* Sr₂CoNbO₆ [Fm3̄m], neutral Co-on-Nb antisite defect, periodic cell with 40 atoms: OFR2 net spin moment of the cell 6.004 μB, largest spin moment on one atom 2.688 μB
* Cs₂Pt₂NiSe₄ [Fmmm], neutral vacant Ni site, periodic cell with 36 atoms: r²SCAN net spin moment of the cell 2 μB, largest spin moment on one atom 0.235 μB
* cryolite-type Na₃ScF₆, substitutional Cd impurity at the Sc site, sublattice concentration 1/4: r²SCAN+D3(BJ)-ATM net spin moment of the cell 1 μB, largest spin moment on one atom 0.202 μB
* NaSrVF₆ [P312], neutral native Sr interstitial, periodic cell with 27 atoms: r²SCAN+D3(BJ)-ATM net spin moment of the cell 8 μB, largest spin moment on one atom 2.202 μB
* NiB₂SiO₆ [R3̄], substitutional Fe impurity at the Ni site, sublattice concentration 1/7: r²SCAN net spin moment of the cell 16 μB, largest spin moment on one atom 3.603 μB
* In2CrMnO6 [P1], neutral O vacancy (site 2 of 6), 30-atom cell: MGGAC net spin moment of the cell 21.02 μB, largest spin moment on one atom 4.304 μB
* Li₂PbGeCl₆ [R3], neutral Ge-on-Cl antisite defect (site 2 of 2), periodic cell with 40 atoms: LDA net spin moment of the cell 0.999 μB, largest spin moment on one atom 0.287 μB
* InSb, substitutional Pd impurity at the In site, sublattice concentration 1/16: GGA-PBEsol (remark: doubtful) net spin moment of the cell 0.128 μB, largest spin moment on one atom 0.011 μB
* Mg3Cd3S2Se4 [Cm], Sb substituting for Se (site 2 of 4), 1 in 12: LDA (remark: doubtful) net spin moment of the cell 0.000 μB, largest spin moment on one atom 0.000 μB
* CsRbSn₂O₃ [R3̄m], neutral vacant Sn site, periodic cell with 28 atoms: r²SCAN (remark: doubtful: the moment doesn't fit the electron count, so bands are partly filled on this k-mesh) net spin moment of the cell 1.482 μB, largest spin moment on one atom 0.112 μB
* La₂FeIn₈ [P4/mmm], substitutional K impurity at the La site, sublattice concentration 1/8: HISS (remark: not the ground state; doubtful) net spin moment of the cell 11.65 μB
* AcGaF₆ [R3̄m], neutral O interstitial, periodic cell with 24 atoms: PBEsol+SOC net spin moment of the cell 2 μB, largest spin moment on one atom 1.316 μB, largest orbital moment on one atom, in size 0.004 μB
* In₅Ga₃Te₂Se₆ [P1], substitutional Bi impurity at the Se site (site 3 of 6), sublattice concentration 1/12: r²SCAN+D4 (remark: doubtful) net spin moment of the cell 0.333 μB, largest spin moment on one atom 0.086 μB
* C-type La₂O₃, neutral vacant La site (site 1 of 2), periodic cell with 40 atoms: GGA-PBEsol net spin moment of the cell 3.001 μB, largest spin moment on one atom 0.194 μB
* Cs2PbCl2At2 [I4/mmm], neutral Cl vacancy, 35-atom cell: r²SCAN+rVV10 net spin moment of the cell 1 μB, largest spin moment on one atom 0.143 μB
* FeSeO4 [Pmn21], N substituting for O (site 1 of 3), 12.5% N: LDA (remark: not the ground state) net spin moment of the cell 9 μB, largest spin moment on one atom 3.697 μB
* Tl₃BS₃ [P2₁/m], substitutional Co impurity at the B site, sublattice concentration 1/4: LDA net spin moment of the cell 4 μB, largest spin moment on one atom 2.191 μB
* Ni2SiO4 [Fd-3m], Pd substituting for Ni, 1 in 8: GGA-PBEsol (remark: doubtful) net spin moment of the cell 12 μB
* YCuF₆ [R3̄], neutral O interstitial, periodic cell with 32 atoms: r²SCAN (remark: doubtful) net spin moment of the cell 8 μB
* Li₂CrO₂F [P3̄m1], neutral vacant F site, periodic cell with 24 atoms: r²SCAN (remark: not the ground state; doubtful: the cell isn't fully relaxed) net spin moment of the cell 13 μB, largest spin moment on one atom 2.604 μB
* SrCrF₄ [I4/mcm], neutral Cr-on-Sr antisite defect, periodic cell with 24 atoms: GGA-PBEsol net spin moment of the cell 20 μB, largest spin moment on one atom 3.385 μB
* alpha-cristobalite GeO₂ [P4₁2₁2], neutral vacant Ge site, periodic cell with 24 atoms: GGA-PBEsol net spin moment of the cell 4 μB, largest spin moment on one atom 0.808 μB
* Sc₃GaO₆ [R3̄], substitutional Pb impurity at the Sc site, sublattice concentration 1/12: r²SCAN+rVV10 net spin moment of the cell 1 μB, largest spin moment on one atom 0.195 μB
* CsCuCdSe₂ [C2/m], neutral vacant Cu site, periodic cell with 30 atoms: LDA (remark: doubtful) net spin moment of the cell 0.493 μB, largest spin moment on one atom 0.151 μB